First-principles data

SOGGA gives C2HfTa3 (space group P63/mmc, no. 194) an electronic density of states near the Fermi level (within about 0.4 eV) of 0.601 states/eV per atom.
MS-PBEl predicts that a tantalum-on-niobium substitution (site 3 of 3) in Nb5V (space group C2/m, no. 12) (1 in 20) has an electronic density of states near the Fermi level (within about 0.4 eV) of 1.413 states/eV per atom.
DFT-r2SCAN predicts that a silver-on-zinc substitution (site 1 of 3) in AlCa2Zn3 (space group Cm, no. 8) (16.7% Ag) has an electronic density of states near the Fermi level (within about 0.4 eV) of 0.449 states/eV per atom.
rMS-RPBEl predicts that Al4As4InP (space group Cm, no. 8) (remark: doubtful) has a hole effective mass (harmonic mean over directions) of 0.291 m_0.
DFT-r2SCAN gives the (010) NiS4Zr2 surface (space group Cm, no. 8) (9.1 Å film) an electron affinity (EA) of 4.4 eV.
r2SCAN+SOC predicts that C7Nb2STa8 (space group Cm, no. 8) (close pair) has an electronic density of states near the Fermi level (within about 0.4 eV) of 0.334 states/eV per atom.
MACE-MPA-0 (machine-learned potential) predicts that La2PPd6 (space group R-3m, no. 166) has a Voigt–Reuss–Hill shear modulus of 28.45 GPa, an E_VRH of 78.73 GPa, a c11 of 155.2 GPa, a c12 of 90.63 GPa, a c13 of 94.24 GPa and a c33 of 147.4 GPa.
DFT-HSE06 predicts that the (10-10) ordered CaMg1.5Zn0.5 surface (space group P63/mmc, no. 194) (15.9 Å film) has a calculated bandgap of 0.0 eV.
DFT (LDA) predicts that the (10-11) surface of hexagonal La2O3 (space group P-3m1) (11.8 Å film) has an ionization potential (IP) of 2.7 eV.
DFT-r2SCAN gives the (11-20) CrN2W surface (space group R3m, no. 160) (8.5 Å film) (remark: not the ground state) a γ_surf of 2.1 J/m².
PET-MAD-S 1.6 (machine-learned potential) gives a neutral vacant tungsten site in B2VW2 (space group P4/mbm, no. 127) (30-atom cell, from the pure elements) an E_form of 2.7 eV.
PET-MAD-S 1.6 (machine-learned potential) predicts that Hg6Zn3Cd3Se4Te8 (space group C2) has a volume per atom of 31 Å^3/atom.
DFT-r2SCAN gives C2Hf3P2Zr3 (space group Cm, no. 8) a Zr–neighbour distance averaged over the 2 closest atoms of 2.320 angstrom and a Hf–neighbour distance averaged over the 2 closest atoms of 2.273 angstrom.
WC gives a neutral vacant platinum site in Al2PtRh (space group Cmmm, no. 65) (32-atom cell, from the pure elements) (remark: doubtful: it includes the strain energy of another functional's geometry) an E_form of 1.7 eV.
DFT-r2SCAN predicts that a cadmium-on-silicon substitution in BaSi2 (space group P4332, no. 212) (3.12% Cd) has a calculated maximum bandgap in the neighbourhood of the Fermi energy of 0.212 eV and a calculated energy separation between the highest filled and lowest empty states of 0.212 eV. In experiments on undoped BaSi2 (phase not stated), the band gap is 1.3 eV (approximate value).
N12-SX gives Cd2Hf3MgN6 (space group P31m, no. 157) a CBM effective mass of 0.34 m_0.